First-principles data

With r2SCAN, we obtain for a-HfO2/a-InGaZn4O7 interface with a nearby oxygen vacancy (1.8 Å into the amorphous HfO2 from interface 1) (remark: one site in one model; shallow levels aren't counted; the defect moves or rebonds away from this site; a lower structure may be missing) a lowest-formation-energy charge state across the whole amorphous InGaZn4O7 band gap of 2 e.